Computed values

Sr$_{2}$TiPt$_{7}$P$_{3}$ [I$\bar{4}$m2, no. 119] / r2SCAN / volume: 17.5 Å³ per atom
orthorhombic zinc tin nitride [Pna2$_{1}$, no. 33] / HSEsol / volume: 13.1 Å³ per atom
HfTi$_{2}$N [Cmmm, no. 65] / r2SCAN / volume: 14.8 Å³ per atom
CaPbI4 [C2/m] / HSE06+D3 / volume: 39.3 Å³ per atom
HfV$_{2}$O$_{6}$ [Pbcn, no. 60] / r2SCANh / volume: 10.1 Å³ per atom
Mn7Fe [P4/mmm] / r2SCAN / volume: 13.8 Å³ per atom
SrAu$_{2}$Bi$_{4}$ [P4$_{2}$/mnm, no. 136] / r2SCAN+rVV10 / volume: 28.8 Å³ per atom
Zr$_{8}$C$_{4}$O$_{3}$ [R$\bar{3}$m, no. 166] / r2SCAN / volume: 13.5 Å³ per atom